Relaxed structures from a DFT study of the etch step PF3(g) → F (on 2 Mo) + PF2 (near the surface, with no covalent bond to it) (PF3 breaking its P-F bond) on monolayer MoS2, with one top S in 16 missing

They can include metastable forms, forms that only their symmetry keeps from distorting, and reference structures, such as a clean host or a free molecule. Many lattices were held, and may come from another functional. Learned potentials proposed many of the starting structures, and made any amorphous part.

A slab (3 F, 16 Mo, 1 P and 31 S atoms), relaxed in r2SCAN+rVV10 with the first atom held:
51
Lattice="12.6927 0 0 -6.3464 10.9922 0 0 0 20" pbc="T T F"
S 1.587 0.916 6.052
S 6.331 9.177 5.999
S 4.748 0.935 6.104
S 7.914 0.935 6.103
S 11.075 0.917 6.052
S -0.017 3.68 6.078
S 3.168 3.675 6.092
S 6.332 3.677 6.104
S 9.493 3.676 6.094
S -1.606 6.432 6.079
S 1.571 6.431 6.077
S 4.767 6.423 6.052
S 7.895 6.425 6.054
S -3.196 9.2 6.053
S -0.017 9.19 6.093
S 3.163 9.2 6.05
Mo -0.016 1.818 7.608
Mo 3.152 1.838 7.646
Mo 9.509 1.837 7.646
Mo -1.607 4.595 7.636
Mo 1.576 4.595 7.634
Mo 4.751 4.607 7.646
Mo 7.91 4.608 7.648
Mo -3.216 7.362 7.61
Mo -0.016 7.351 7.635
Mo 3.184 7.361 7.606
Mo 6.33 7.403 7.567
Mo -4.825 10.065 7.568
Mo -1.614 10.095 7.647
Mo 1.583 10.094 7.645
Mo 4.792 10.064 7.566
Mo 6.332 1.849 7.663
S 1.525 0.86 9.162
S 4.733 0.927 9.211
S 7.93 0.925 9.211
S 11.138 0.858 9.162
S -0.015 3.659 9.174
S 3.153 3.683 9.199
S 6.331 3.693 9.211
S 9.508 3.682 9.199
S -1.621 6.441 9.175
S 1.592 6.441 9.174
S 4.782 6.507 9.16
S 7.876 6.508 9.165
S -3.275 9.175 9.163
S -0.015 9.174 9.199
S 3.244 9.172 9.161
F 6.479 9.277 11.07
P 5.935 8.355 12.23
F 4.66 9.208 12.577
F 6.867 8.904 13.371

A slab (3 F, 16 Mo, 1 P and 31 S atoms), relaxed in r2SCAN+rVV10 with the first atom held:
51
Lattice="12.6927 0 0 -6.3464 10.9922 0 0 0 20" pbc="T T F"
S 1.587 0.916 6.052
S 6.326 9.169 6.041
S 4.744 0.933 6.087
S 7.908 0.933 6.087
S 11.065 0.914 6.056
S -0.022 3.674 6.068
S 3.164 3.672 6.082
S 6.326 3.671 6.093
S 9.487 3.673 6.084
S -1.615 6.426 6.069
S 1.573 6.425 6.068
S 4.772 6.421 6.074
S 7.88 6.422 6.076
S -3.199 9.19 6.053
S -0.02 9.178 6.07
S 3.16 9.19 6.056
Mo -0.02 1.821 7.607
Mo 3.152 1.837 7.636
Mo 6.326 1.842 7.649
Mo 9.499 1.837 7.638
Mo -1.611 4.591 7.626
Mo 1.57 4.59 7.625
Mo 4.747 4.589 7.642
Mo 7.904 4.59 7.643
Mo -0.021 7.344 7.621
Mo -3.212 7.352 7.614
Mo 3.171 7.35 7.613
Mo 6.325 7.378 7.617
Mo -4.807 10.084 7.575
Mo -1.607 10.089 7.627
Mo 1.567 10.089 7.628
Mo 4.769 10.082 7.581
F 6.321 9.07 9.074
S 1.531 0.881 9.169
S 4.733 0.918 9.196
S 7.918 0.918 9.197
S 11.121 0.883 9.171
S -0.02 3.66 9.168
S 3.146 3.675 9.191
S 6.325 3.674 9.209
S 9.505 3.675 9.192
S -1.617 6.432 9.17
S 1.576 6.432 9.169
S 4.752 6.464 9.182
S 7.898 6.468 9.185
S -3.242 9.178 9.159
S -0.02 9.167 9.185
S 3.201 9.174 9.162
P 6.317 8.369 11.458
F -5.136 9.289 11.78
F 5.184 9.422 11.768

A slab (3 F, 16 Mo, 1 P and 31 S atoms), relaxed in r2SCAN+rVV10 with the first atom held:
51
Lattice="12.6927 0 0 -6.3464 10.9922 0 0 0 20" pbc="T T F"
S 1.587 0.916 6.052
S 6.33 9.171 6
S 4.747 0.928 6.107
S 7.912 0.929 6.107
S 11.073 0.911 6.056
S -0.016 3.675 6.084
S 3.167 3.671 6.096
S 6.33 3.67 6.107
S 9.493 3.67 6.1
S -1.604 6.423 6.085
S 1.573 6.424 6.085
S 4.766 6.417 6.057
S 7.895 6.416 6.057
S -3.197 9.192 6.055
S -0.017 9.18 6.097
S 3.163 9.191 6.056
Mo -0.016 1.811 7.612
Mo 3.152 1.832 7.648
Mo -1.607 4.589 7.642
Mo 1.576 4.589 7.641
Mo 4.751 4.599 7.649
Mo -0.016 7.344 7.641
Mo -3.218 7.355 7.614
Mo 3.184 7.354 7.615
Mo 6.332 7.396 7.57
Mo -4.825 10.06 7.568
Mo 1.581 10.087 7.649
Mo 4.793 10.058 7.569
Mo 6.329 1.842 7.666
Mo 9.508 1.83 7.651
Mo 7.909 4.601 7.652
Mo -1.617 10.087 7.65
S 1.526 0.852 9.164
S 4.731 0.919 9.213
S 7.927 0.918 9.214
S 11.137 0.851 9.166
S -0.015 3.652 9.18
S 3.154 3.675 9.202
S 6.329 3.686 9.215
S 9.507 3.676 9.204
S -1.623 6.435 9.18
S 1.591 6.434 9.182
S 4.787 6.497 9.164
S 7.876 6.501 9.169
S -3.28 9.168 9.166
S -0.017 9.167 9.203
S 3.243 9.17 9.164
F 6.081 9.104 11.228
P 5.217 8.229 12.217
F 6.328 7.17 12.562
F 5.393 9.135 13.49

A slab (3 F, 16 Mo, 1 P and 31 S atoms), relaxed in r2SCAN+rVV10 with the first atom held:
51
Lattice="12.6927 0 0 -6.3464 10.9922 0 0 0 20" pbc="T T F"
S 1.587 0.916 6.052
S 11.069 0.836 6.135
S 4.759 0.874 6.119
S 7.92 0.868 6.14
S -0.024 3.614 6.125
S 3.166 3.629 6.118
S 6.335 3.616 6.141
S 9.493 3.609 6.146
S -1.607 6.355 6.125
S 1.576 6.364 6.125
S 4.765 6.364 6.129
S 7.88 6.359 6.136
S -3.138 9.097 6.055
S 0.002 9.108 6.117
S 3.169 9.126 6.129
S 6.338 9.115 6.123
Mo -4.71 10.065 7.536
Mo -0.017 1.763 7.662
Mo 3.156 1.79 7.658
Mo 6.332 1.782 7.691
Mo 9.504 1.771 7.701
Mo -1.605 4.528 7.686
Mo 1.573 4.528 7.676
Mo 4.743 4.531 7.688
Mo 7.909 4.536 7.703
Mo -3.205 7.286 7.664
Mo -0.015 7.28 7.677
Mo 3.168 7.283 7.681
Mo 6.312 7.294 7.686
Mo -1.595 10.02 7.658
Mo 1.571 10.023 7.688
Mo 4.748 10.003 7.685
F 6.102 8.979 9.004
S 1.559 0.811 9.189
S 11.116 0.838 9.234
S 4.73 0.858 9.221
S -0.013 3.597 9.226
S 3.15 3.603 9.234
S 9.506 3.614 9.249
S -1.615 6.372 9.226
S 1.572 6.361 9.231
S 4.748 6.367 9.242
S 7.904 6.4 9.235
S -3.243 9.129 9.19
S -0.027 9.107 9.234
S 3.164 9.109 9.241
S 7.913 0.859 9.252
S 6.324 3.612 9.253
F 6.897 8.072 11.848
F 5.682 10.14 11.852
P 5.402 8.584 11.959

A slab (3 F, 16 Mo, 1 P and 31 S atoms), relaxed in r2SCAN+rVV10 with the first atom held:
51
Lattice="12.6927 0 0 -6.3464 10.9922 0 0 0 20" pbc="T T F"
S 1.587 0.916 6.052
S 6.329 9.177 5.996
S 4.747 0.934 6.105
S 7.911 0.934 6.106
S 11.072 0.917 6.052
S -0.017 3.68 6.079
S 3.166 3.674 6.094
S 6.33 3.675 6.105
S 9.492 3.675 6.095
S -1.605 6.43 6.081
S 1.571 6.43 6.08
S 4.764 6.421 6.052
S 7.893 6.421 6.053
S -3.196 9.199 6.054
S -0.017 9.188 6.095
S 3.163 9.199 6.053
Mo -0.017 1.818 7.608
Mo 3.151 1.837 7.648
Mo 9.508 1.837 7.648
Mo -1.608 4.594 7.637
Mo 1.575 4.594 7.636
Mo 4.75 4.605 7.647
Mo 7.909 4.606 7.649
Mo -3.218 7.36 7.61
Mo -0.016 7.35 7.638
Mo 3.184 7.36 7.609
Mo 6.329 7.401 7.565
Mo -4.827 10.065 7.566
Mo -1.616 10.094 7.648
Mo 1.583 10.093 7.649
Mo 4.793 10.065 7.566
Mo 6.329 1.848 7.665
S 1.521 0.859 9.163
S 4.731 0.926 9.213
S 7.928 0.925 9.213
S 11.138 0.859 9.163
S -0.016 3.658 9.175
S 3.152 3.682 9.2
S 6.329 3.693 9.213
S 9.507 3.682 9.201
S -1.623 6.44 9.176
S 1.591 6.439 9.176
S 4.784 6.505 9.162
S 7.873 6.506 9.163
S -3.278 9.173 9.162
S -0.016 9.172 9.201
S 3.247 9.172 9.163
P 6.337 9.076 11.673
F -5.065 9.844 12.14
F 5.28 10.118 12.195
F 6.248 8.069 12.876
